DFT results

Compound  Case  Theory  Remark  A_iso(¹⁷O) [MHz]  Smallest-magnitude principal component of the oxygen-17 hyperfine interaction [MHz]  Intermediate-magnitude principal value of the ¹⁷O hyperfine tensor [MHz]  Principal ¹⁷O hyperfine coupling constant of largest magnitude [MHz]
reduced-density amorphous InGaZnO4 (ρ = 4.75 g cm⁻³)  O atom (neighbours Ga at 1.90 Å (which has 3 O), In at 2.21 Å (6 O), In at 2.23 Å (5 O), Zn at 2.35 Å (4 O); 2.82 Å from the defect) at an O vacancy holding one H (charge 0; as H on metal; the missing O was bonded to 2 In, 1 Ga and 1 Zn; nearest metals In at 1.9 Å, In at 2.5 Å, Zn at 2.6 Å, Ga at 2.9 Å and Zn at 3.4 Å)  r2SCAN  not checked against measurements; a learned potential made the glass; it may ionize in a larger cell; this form is never the stable one in HSE06  -102  -91.0  -91.0  -125